Simulation summary

Within GGA-PBEsol, Ni3 Ru2 Si8 Ta2 in R3m is found to have a density of states within about 0.4 eV of the Fermi level of 0.464 states/eV per atom.

Within GGA-PBE, C1 N1 Ti1 W1 in P3 (at 5 gigapascals) is found to have a density of states within about 0.4 eV of the Fermi level of 0.350 states/eV per atom.